Crystal & Space group & Case & Theory & Result \\
\hline
Cu3Au-type Pt3Zn (221) & - & - & r²SCAN & specific surface energy 1.74 J/m² \\
SrCu2Ga & R-3m & (0001) surface & r²SCAN & specific surface energy 0.86 J/m² \\
triclinic Na3SnO3(NH2) & P-1 & - & r²SCAN & calculated E_gap 2.92 eV \\
Sr3W2O9 & C2/c & (001) surface & r²SCAN & specific surface energy 0.63 J/m² \\
triclinic Li4MnW3O12 & P1 & - & r2SCAN+U & maximum atomic magnetic moment μ_max 4.09 μ_B; spontaneous magnetization 0.00 T; energy gain of the FM state over the most stable alternative spin configuration -4 meV per magnetic atom \\
triclinic Sn24Ge7O36(CO4) & P1 & - & r2SCANh & magnetization M 0.00 Bohr magnetons per atom \\
orthorhombic Li3GaGeO5 & Pna21 & - & r²SCAN & degree of flatness of the equilibrium particle shape 1.02; Wulff area fraction of the main facet family 27 %; average surface energy of the equilibrium crystal shape 1.192 J/m² \\
tetragonal MgHg4In2Te8 & I-4m2 & - & r2SCAN+rVV10 & ρ 6.65 g/cm³; formation energy ΔEcp relative to the most competing phases 4 meV atom⁻¹; cohesive energy of the solid 2.38 eV per atom \\
tetragonal Al2CS & I-42d & - & r2SCAN+rVV10 & ρ 2.69 g/cm³; formation energy ΔEcp relative to the most competing phases -22 meV atom⁻¹; cohesive energy of the solid 5.30 eV per atom \\
Co2Si-type Sr2Ge (001) & - & - & r²SCAN & non-dissociative H2 adsorption energy with the r2SCAN functional -0.06 eV \\
orthorhombic LiInTeS & I212121 & - & r2SCAN+rVV10 & bulk modulus B0 35 GPa \\
orthorhombic TaPd5 (131) & Cmmm & slab: large & RPBE & DFT-RPBE adsorption energy E_ads of O -0.97 eV; CO adsorption energy (RPBE) -1.17 eV; RPBE adsorption energy difference ΔE_O − ΔE_CO 0.196 eV \\